AlHI2_ads → AlHI_ads + I_ads on aluminum-terminated NiAl(100) by rev-vdW-DF2 (remark: this method missed its lab check; the saddle has no imaginary mode on a rigid slab; an earlier saddle may be higher) -> transition-state energy relative to the adsorbed reactant 0.00 eV, transition-state energy referenced to the vapour-phase reactant -2.92 eV